[SevenNet-0+D3(BJ) (machine-learned potential)] AgZnInSeS2 (P1): S-wave velocity of the polycrystalline material = 1.649 km/s, Debye temperature from elastic wave velocities = 193.4 K
[PBEsol] CsRbLi3Br5 (Cm): S-wave velocity of the polycrystalline material = 1.501 km/s, Debye temperature from elastic wave velocities = 161.8 K
[PBEsol] NaCaClBr2 (Cmcm): S-wave velocity of the polycrystalline material = 1.621 km/s, Debye temperature from elastic wave velocities = 180.4 K
[PBEsol] SrCaSc2P2O2 (Pm): S-wave velocity of the polycrystalline material = 1.794 km/s, Debye temperature from elastic wave velocities = 216.4 K